Computed values

DFT (PBEsol) gives tetragonal CoPtPdNi5 (P4/mmm) a net magnetic moment μ of 0.7 Bohr magnetons per atom. TPSS gives tetragonal MnFe4Pd2Ni (P4/mmm) (+1.2% uniaxial strain parallel to [100]) a net magnetic moment μ of 2.0 Bohr magnetons per atom. BEEF-vdW gives orthorhombic Ti3Co5 (Cmmm) (+1% uniaxial strain parallel to [001]) a net magnetic moment μ of 0.1 Bohr magnetons per atom. HSE06 hybrid DFT gives rhombohedral Zr4CrN5 (R-3m) a net magnetic moment μ of 0.2 Bohr magnetons per atom. rVV10 predicts that tetragonal Pt4NiCu3 (P4/mmm) has a net magnetic moment μ of 0.2 Bohr magnetons per atom. r2SCAN-L predicts that trigonal Co2ScO6 (P-31m) has a net magnetic moment μ of 0.3 Bohr magnetons per atom. DFT-LDA predicts that rhombohedral YFe2NiGa4 (R-3m) has a net magnetic moment μ of 0.4 Bohr magnetons per atom. DFT (PBEsol) gives cubic TiMnCoGa (F-43m) (-1.6% isotropic strain within the (001) plane) a net magnetic moment μ of 0.2 Bohr magnetons per atom. DFT (PBEsol) predicts that monoclinic Co2Cu4Al (C2/m) (-3% (001) biaxial strain, out-of-plane dimension fixed) has a net magnetic moment μ of 0.0 Bohr magnetons per atom. PBEsol+SOC gives LiNi2 (Imma) a net magnetic moment μ of 0.3 Bohr magnetons per atom. DFT (PBEsol) predicts that monoclinic Ir7Ni3 (C2/m) (+1.5% isotropic strain within the (001) plane) (remark: doubtful) has a net magnetic moment μ of 0.1 Bohr magnetons per atom. HSE06 hybrid DFT gives tetragonal FeMn5 (P4/mmm) (lattice fixed to that of FeNi5) (remark: doubtful: the cells may be in different spin or electronic states, so their differences needn't come from the stated change) a net magnetic moment μ of 2.2 Bohr magnetons per atom. DFT (PBEsol) gives Th3P4-type U3Sb4 (+1.6% isotropic strain within the (111) plane) a net magnetic moment μ of 0.9 Bohr magnetons per atom. As measured, unstrained U3Sb4 (Th3P4 type, I-43d) has a saturation moment per atom of 0.669 μB. AM05 predicts that monoclinic Mn2PdNi6 (C2/m) has a net magnetic moment μ of 1.2 Bohr magnetons per atom. DFT (PBEsol) gives orthorhombic FeCu2 (Fmmm) (remark: not the ground state) a net magnetic moment μ of 0.0 Bohr magnetons per atom. r2SCAN meta-GGA predicts that monoclinic Ti2NbVO8 (P2/m) (+1.5% (001) biaxial strain, out-of-plane dimension fixed) has a net magnetic moment μ of 0.2 Bohr magnetons per atom. HSEsol gives TaMnPd6 (P-6m2) a net magnetic moment μ of 0.6 Bohr magnetons per atom. DFT (PBEsol) gives Fe5Co2Ni (R3m) (+1.2% biaxial strain in the (0001) plane) a net magnetic moment μ of 2.1 Bohr magnetons per atom. vdW-DF-C09 predicts that trigonal BaRhBiO6 (P-31c) has a net magnetic moment μ of 0.2 Bohr magnetons per atom. DD-RSH-CAM gives tetragonal Rb3MnO4 (I-42m) a net magnetic moment μ of 0.2 Bohr magnetons per atom. vdW-DF-cx predicts that tetragonal KMnF2Cl2 (P4/mmm) has a net magnetic moment μ of 0.7 Bohr magnetons per atom. DFT (PBEsol) gives monoclinic Li2CoCrO4 (C2/m) a net magnetic moment μ of 0.0 Bohr magnetons per atom. r2SCAN+D3(BJ) gives tetragonal WTi5Al2 (P-4m2) a net magnetic moment μ of 0.3 Bohr magnetons per atom. PBEsol+SOC predicts that cubic MoPtAgAl (F-43m) has a net magnetic moment μ of 0.3 Bohr magnetons per atom.